{"compound": "Rh(acac) adsorbed on Al/Rh-terminated RhAl(110)", "system": "acac: acetylacetonate", "method": "rev-vdW-DF2", "remark": "this method missed its lab check", "formation energy (against Rh(s), CH4(g), H2O(g) and H2(g)) [eV]": 4.77}
{"compound": "an O vacancy near the interface of amorphous HfO2 on amorphous InGaZn4O7", "system": "2.0 Å into the amorphous InGaZn4O7 from interface 2, at a site bonded to 1 Ga + 1 In + 2 Zn, Fermi level at the VBM of amorphous InGaZn4O7, against O2 molecules", "method": "HSE06 hybrid DFT", "remark": "one site in one model; the defect moves or rebonds away from this site; includes a wider rearrangement of the stack; a lower structure may be missing; not checked against measurements", "formation energy (charge +2) [eV]": -1.88}
{"compound": "Mo(CH₃C(O)CHC(CH₂)O) adsorbate on the Mo(321) slab", "method": "rev-vdW-DF2", "remark": "this method missed its lab check", "formation energy (against Mo(s), CH4(g), H2O(g) and H2(g)) [eV]": 2.52}
{"compound": "substitutional Cl on the O site in amorphous In-Ga-O (In:Ga = 1:1)", "system": "O site, pre-defect bonds 1.84/1.86 Å to Ga and 2.08 Å to In, E_F = E_C, vs. ½Cl₂ and ½O₂", "method": "DD-PBE0", "remark": "a learned potential made the glass; not checked against measurements; one site in one model; the ion has left its site, so it's more like an interstitial near a neutral vacancy", "formation energy (charge -1) [eV]": 3.67}
{"compound": "amorphous gallium zinc oxide (Ga:Zn = 1:5 in atomic ratio) with interstitial oxygen", "system": "site whose q = 0 relaxed structure is a peroxide, Zn–O distances 1.99 and 2.02 Å to one O and 2.05 and 2.12 Å to its partner, n-type limit with E_F at the CBM, ½O₂ reservoir", "method": "DD-PBE0", "remark": "a learned potential made the glass; not checked against measurements, and a related check on crystals missed; a single hole may be bound too weakly; one site in one model", "formation energy (charge -1) [eV]": -1.02}
{"compound": "ring-C6 adsorbed on Al/Co-terminated CoAl(110)", "system": "ring-C6: a ring of bare carbon atoms", "method": "r2SCAN+rVV10//rev-vdW-DF2", "remark": "the same calculation in rev-vdW-DF2 missed its lab check; the slab's lower magnetic state isn't used", "formation energy (against CH4(g) and H2(g)) [eV]": 12.38}
{"compound": "interstitial-type O defect near the boundary of non-crystalline HfO₂ on non-crystalline InGaZnO₄", "system": "0.5 Å into the amorphous HfO2 from interface 1, bonded to 1 Hf + 1 O + 1 Zn at charge 0, bonded to 1 Hf + 1 In + 1 Zn at charge -2, Fermi level at the VBM of amorphous InGaZnO4, against O2 molecules", "method": "r2SCAN meta-GGA", "remark": "one site in one model; includes a wider rearrangement of the stack; not converged with the cell's size; its depth differs with its charge; not checked against measurements", "formation energy (charge -2) [eV]": 2.64}
{"compound": "fluorine interstitial (F_i) in a-In-Ga-Zn-O with In:Ga:Zn = 10:1:1", "system": "mean over 3 sites with 3 In around the defect's anion, Fermi level at the conduction band minimum, against ½F2", "method": "HSE06 hybrid DFT", "remark": "a learned potential made the glass; not checked against measurements", "formation energy (charge -1) [eV]": -2.69}
{"compound": "fluorine interstitial (F_i) in a-In-Ga-Zn-O with In:Ga:Zn = 1:3:6", "system": "site of a three-coordinate fluoride anion at charge -1, F bound to two Zn atoms at 2.11 and 2.35 Å and one In at 2.15 Å, Fermi energy at the conduction band edge, with respect to ½F₂", "method": "HSE06 hybrid DFT", "remark": "a learned potential made the glass; not checked against measurements; one site in one model", "formation energy (charge -1) [eV]": -3.69}
{"compound": "Mo((CH3)3CNH2)((CH3)3CN)(NH2) adsorbed on Mo/N-terminated β-Mo2N(001)", "method": "r2SCAN+rVV10//rev-vdW-DF2", "remark": "the same calculation in rev-vdW-DF2 missed its lab check", "formation energy (against Mo(s), CH4(g), NH3(g) and H2(g)) [eV]": 2.81}
{"compound": "O₂ molecule at an interstitial site in amorphous InGaZnO with an In:Ga:Zn ratio of 3:2:1", "system": "adjacent to a void, where the 0 charge state is a spin-triplet O₂ molecule with one O coordinated to no cation and the other to In at 2.39 Å, Fermi energy at the conduction band edge, with respect to gaseous O₂", "method": "DD-PBE0", "remark": "a learned potential made the glass; not checked against measurements, and a related check on crystals missed; without dispersion; one site in one model", "formation energy (charge 0) [eV]": 1.64, "formation energy (charge -1) [eV]": 0.32, "formation energy (charge -2) [eV]": -0.71}
{"compound": "interstitial H near the interface of amorphous Al2O3 on β-Ga2O3(-201)", "system": "4.0 Å into the β-Ga2O3 from interface 2, bonded to 1 O at charge +1, bonded to 2 Ga at charge -1, Fermi level at the VBM of β-Ga2O3, against H2 molecules", "method": "HSE06 hybrid DFT", "remark": "one site in one model; not checked against measurements", "formation energy (charge +1) [eV]": -3.26, "formation energy (charge -1) [eV]": 5.46}
{"compound": "substitutional N on the O site in amorphous In-Zn-O (In:Zn = 5:1)", "system": "O site, d(O–Zn) = 1.97, 2.01 Å and d(O–In) = 2.16, 2.18 Å in the defect-free cell, E_F = E_CBM, chemical potentials from ½N₂ and ½O₂", "method": "HSE06 hybrid DFT", "remark": "a learned potential made the glass; not checked against measurements, and a related check on crystals missed; a single hole may be bound too weakly; one site in one model", "formation energy (charge 0) [eV]": 4.93}
{"compound": "amorphous indium gallium oxide (In:Ga = 1:2 in atomic ratio) with interstitial oxygen", "system": "where the defect of charge 0 is a peroxide species, first O coordinated to Ga at 1.95 Å and In at 2.25 Å, second to Ga at 1.97 Å and In at 2.30 Å, E_F at the bottom of the conduction band, with respect to 1/2 O₂", "method": "HSE06 (relaxed in HSE06)", "remark": "a learned potential made the glass; not checked against measurements, and a related check on crystals missed; one site in one model", "formation energy (charge 0) [eV]": 0.97}
{"compound": "substitutional F at the O site in a-InGaZnO with In:Ga:Zn = 5:1:6", "system": "fourfold oxygen site, Zn–O bonds of 1.91, 1.93, 1.94 and 1.98 Å before substitution, ε_F at the CBM, ½F₂ and ½O₂ as references", "method": "r2SCAN meta-GGA", "remark": "a learned potential made the glass; not checked against measurements; one site in one model; in a larger cell the conduction band may take its electrons", "formation energy (charge -1) [eV]": 0.24}
{"compound": "SiH₂Cl adsorbed on silicon-terminated C54-TiSi₂(111) after deposition of 8.8 at./nm² of silicon", "system": "A = 1.36 nm²", "method": "RPBE//rev-vdW-DF2", "remark": "the same calculation in rev-vdW-DF2 missed its lab check on clean surfaces", "formation energy (against SiH4(g), HCl(g) and H2(g)) [eV]": -0.87, "change in adsorption energy from the clean surface (positive if weaker) [eV]": -0.19}